{"compound": "monoclinic HfO2(010) between W(110) electrodes with 5.6 more O per nm²", "system": "O atom (bonded to 4 Hf at 2.06 to 2.57 Å; 4.3 Å into the monoclinic HfO2(010) from the electrode's outer plane) in a stack", "method": "r²SCAN ΔSCF", "remark": "atoms' shifts narrowly missed their lab check; one small model of the interface; the shift's zero is unsure by a few tenths of an eV", "E_B − ⟨E_B⟩ for O 1s (average taken in monoclinic HfO2(010), 3–5.5 Å from the metal) [eV]": 0.02}
{"compound": "amorphous In-Ga-Zn oxide (In:Ga:Zn = 3:1:2)", "system": "O atom (neighbours In at 2.12 Å (which has 5 O), Zn at 2.15 Å (4 O), In at 2.17 Å (6 O), In at 2.29 Å (6 O)), defect-free, quenched sample 6", "method": "HSE06 ΔSCF on r²SCAN geometries", "remark": "not checked against measurements; a learned potential made the glass", "O 1s core-level shift (CLS) from the mean O binding energy in the pristine film [eV]": -0.07}
{"compound": "InGaZnO4", "space_group": "P2/m", "system": "pair made of a missing Zn atom and a H interstitial defect, Ga and Zn ordered in rows, charge -1, atom: O with 2 Ga at 1.85 Å and 1 Zn at 2.17 Å, 2.0 Å from the defect", "method": "r²SCAN ΔSCF", "remark": "such values missed their lab check", "O 1s core-level shift relative to the same site in the perfect crystal [eV]": -1.01, "ΔE_B(O 1s) relative to the perfect-crystal O site average [eV]": -0.74, "O 1s BE shift due to initial-state effects, relative to the same lattice site in the pristine bulk [eV]": -1.03, "core-hole screening component of the oxygen 1s XPS chemical shift vs. the same crystallographic site in the defect-free crystal [eV]": 0.02}
{"compound": "clean NiAl(110) surface", "system": "O atom (in CO; bonded to C) of reacted CO2 (split into O (on Al and Ni) and CO (on Ni)), coverage 1.08 per nm²", "method": "PBEsol ΔSCF on r²SCAN+rVV10 geometries", "remark": "not checked against measurements; other products may be lower", "chemical shift of the oxygen 1s binding energy relative to oxygen bonded to carbon in CO2 vapour, corrected by adding the work function of the adsorbate-free surface [eV]": -4.13}
{"compound": "a-HfO2/a-In2O3 stack", "system": "O atom (bonded to 1 H at 0.97 Å, 2 In at 2.13 to 2.18 Å and 1 Hf at 2.49 Å; bonded to the added H; 0.7 Å into the amorphous In2O3 from the interface) at an O vacancy with added 2 H (charge +4; 2.1 Å into the amorphous In2O3 from the interface) in a stack", "method": "r²SCAN ΔSCF on HSE06 geometries", "remark": "atoms' shifts narrowly missed their lab check; one small model of the interface; the passivant doesn't stay bonded at the defect", "O 1s binding energy shift relative to the average inside the defect-free amorphous In2O3 [eV]": 2.77}
{"compound": "non-crystalline SiO2 carrying 4.1 Si-CH3 terminations per nm² of surface", "system": "O atom (in CO2; bonded to C, and to Si of the surface) of reacted CO2 (turned into C2H3O2 (with CH3 from the slab, on Si)), coverage 0.69 per nm²", "method": "HSE06 ΔSCF on r²SCAN+rVV10 geometries", "remark": "not checked against measurements; one small patch, and a learned potential made the glass; other products may be lower", "O 1s XPS chemical shift referenced to the O atom bonded to C in the free CO2 molecule [eV]": -3.51}
{"compound": "4H-SiC with a nitrided SiO2 dielectric on its polar faces", "system": "O atom (bonded to 2 Si at 1.62 to 1.63 Å with an angle of 124°; 0.9 Å into the amorphous SiO2 from the interface at the Si face (0001) of 4H-SiC) in a stack", "method": "PBEsol ΔSCF on HSE06 geometries", "remark": "atoms' shifts narrowly missed their lab check; one small model of the interface", "O 1s core-level shift with respect to the mean binding energy in the a-SiO2 interior [eV]": -0.81, "initial-state (IS) term of the O 1s core-level shift (CLS) with the mean line inside the amorphous SiO2 taken as zero [eV]": -0.08, "final-state contribution to the O 1s core-level shift relative to the mean line inside the amorphous SiO2 [eV]": -0.73}
{"compound": "amorphous InZnO_x (In/Zn = 2/1)", "system": "O atom (neighbours In at 2.13 Å (which has 5 O), In at 2.22 Å (5 O), In at 2.25 Å (5 O), In at 2.31 Å (6 O); 2.76 Å from the defect) at an O vacancy (charge +2; the missing O was bonded to 3 In; nearest metals In at 2.2 Å, In at 2.2 Å, In at 2.8 Å, In at 3.3 Å and In at 3.6 Å)", "method": "LAK ΔSCF on r²SCAN geometries", "remark": "not checked against measurements; a learned potential made the glass; includes a lasting rearrangement of the glass; without the cell's charged background, about 0.2 eV higher per unit of positive charge", "O 1s core-level shift (CLS) from the mean O binding energy in the pristine film [eV]": 1.08}
{"compound": "simulation model 2 of a non-crystalline SiO2 layer over non-crystalline InGaZnO4", "system": "O atom (bonded to 2 Si at 1.67 to 1.72 Å and 1 In at 2.28 Å; 4.9 Å from the defect's centre; 1.8 Å into the amorphous SiO2 from the interface) at an O vacancy (charge +2; 0.4 Å into the amorphous SiO2 from the interface) in a stack", "method": "PBEsol ΔSCF on HSE06 geometries", "remark": "atoms' shifts narrowly missed their lab check; one small model of the interface; includes a wider rearrangement of the stack", "ΔE_B(O 1s) relative to the same atom in the defect-free system [eV]": 1.35, "contribution of initial-state effects to the oxygen 1s XPS shift compared with the same atom without the defect [eV]": 1.80, "final-state relaxation contribution to the O 1s BE shift vs. the same atom with no defect [eV]": -0.45}
{"compound": "amorphous In-Ga oxide (In:Ga = 3:1)", "system": "O atom (neighbours Ga at 1.86 Å (which has 4 O), Ga at 1.90 Å (4 O), In at 2.14 Å (6 O)), defect-free, quenched sample 1", "method": "LAK ΔSCF on r²SCAN geometries", "remark": "not checked against measurements; a learned potential made the glass", "O 1s core-level shift (CLS) from the mean O binding energy in the pristine film [eV]": 0.42}
{"compound": "monoclinic HfO2", "space_group": "P21/c", "system": "Sn on Hf's site next to Sn on Hf's site, charge 0, atom: O with 2 Sn at 2.04 to 2.11 Å and 1 Hf at 2.07 Å, 2.0 Å from the defect", "method": "HSE06 ΔSCF on r²SCAN geometries", "remark": "such values missed their lab check", "O 1s core-level shift relative to the same site in the perfect crystal [eV]": 0.08, "ΔE_B(O 1s) relative to the perfect-crystal O site average [eV]": -0.18}
{"compound": "amorphous In2O3 (a-In2O3)", "system": "O atom (neighbours In at 2.09 Å (which has 4 O), In at 2.12 Å (5 O), In at 2.20 Å (7 O), In at 2.54 Å (5 O); 2.68 Å from the defect) at interstitial H (charge -1; as H on metal; nearest metals In at 1.9 Å, In at 1.9 Å, In at 2.7 Å, In at 2.7 Å and In at 3.4 Å)", "method": "HSE06 ΔSCF on r²SCAN geometries", "remark": "not checked against measurements; a learned potential made the glass; usually not the lowest form at this charge; includes a lasting rearrangement of the glass; without the cell's charged background, about 0.2 eV higher per unit of positive charge", "O 1s core-level shift (CLS) from the mean O binding energy in the pristine film [eV]": -0.03}
{"compound": "amorphous GaZnO_x (Ga/Zn = 5/1)", "system": "O atom (neighbours Ga at 1.88 Å (which has 5 O), Ga at 1.89 Å (4 O), Ga at 1.90 Å (4 O); 3.65 Å from the defect) at an O vacancy holding one H (charge +1; as H on metal; the missing O was bonded to 2 Ga and 1 Zn; nearest metals Ga at 1.9 Å, Ga at 2.0 Å, Ga at 3.2 Å, Ga at 3.3 Å and Zn at 3.5 Å)", "method": "LAK ΔSCF on r²SCAN geometries", "remark": "not checked against measurements; a learned potential made the glass; without the cell's charged background, about 0.2 eV higher per unit of positive charge", "O 1s core-level shift (CLS) from the mean O binding energy in the pristine film [eV]": 0.26}
{"compound": "non-crystalline In–Ga–Zn oxide with [In]:[Ga]:[Zn] = 1:4:1", "system": "O atom (of those within 4 Å) whose 1s level changes most at an O vacancy holding one H (charge +1)", "method": "HSE06 ΔSCF on r²SCAN geometries", "remark": "not checked against measurements; a learned potential made the glass; without the cell's charged background, about 0.2 eV higher per unit of positive charge; some sites include a lasting rearrangement of the glass", "site-averaged O 1s CLS (6 sites, site BE minus mean O BE in the defect-free film) [eV]": 0.43, "O 1s core-level binding energy shift relative to the O average in the defect-free film (minimum over 6 sites) [eV]": -0.29, "O 1s BE shift vs. the defect-free film's O mean (highest of 6 sites) [eV]": 1.04}
{"compound": "clean RuAl(110) surface", "system": "O atom (bonded to C, and to Ru of the surface; one of 2 alike) of intact adsorbed CO2, coverage 1.00 per nm²", "method": "r²SCAN ΔSCF on r²SCAN+rVV10 geometries", "remark": "not checked against measurements", "chemical shift of the oxygen 1s binding energy relative to oxygen bonded to carbon in CO2 vapour, corrected by adding the work function of the adsorbate-free surface [eV]": -5.98, "initial-state part of BE(O 1s) + Φ(adsorbate-free surface) − BE(1s of C-bonded O in CO2 gas) [eV]": -1.10, "O 1s core-level shift minus its initial-state part, both relative to O bonded to C in gas-phase CO2 and with the adsorbate-free surface work function added [eV]": -4.88}
{"compound": "non-crystalline In–Ga–Zn oxide with [In]:[Ga]:[Zn] = 1:3:2", "system": "O atom (neighbours Ga at 1.85 Å (which has 4 O), Zn at 1.90 Å (4 O), Ga at 2.09 Å (5 O); 3.48 Å from the defect) at an O vacancy (charge +2; the missing O was bonded to 3 Ga; nearest metals Ga at 1.7 Å, Ga at 1.9 Å, Zn at 3.1 Å, Zn at 3.3 Å and Ga at 3.4 Å)", "method": "HSE06 ΔSCF on r²SCAN geometries", "remark": "not checked against measurements; a learned potential made the glass; includes a lasting rearrangement of the glass; without the cell's charged background, about 0.2 eV higher per unit of positive charge", "O 1s core-level shift (CLS) from the mean O binding energy in the pristine film [eV]": -0.57}